Calculated properties

amorphous InGaZnO4 quenched at 3 K/ps, O atom (bonded to 1 In, 1 Ga and 1 Zn; to 1 In, 1 Ga and 2 Zn without the defect; 2.41 Å from the defect) at an O vacancy holding one H (charge -1; as H on metal; the missing O was bonded to 1 In, 1 Ga and 2 Zn; nearest metals Ga at 1.7 Å, Zn at 1.9 Å, In at 2.4 Å, Zn at 2.5 Å and Ga at 3.5 Å) by LAK on r²SCAN geometries (remark: such values missed their lab check; a learned potential made the glass; it may ionize in a larger cell; metals trap two of the electrons, and in HSE06 such forms are almost never as stable as charge +1) -> quadrupole coupling C_Q of ¹⁷O -2.82 MHz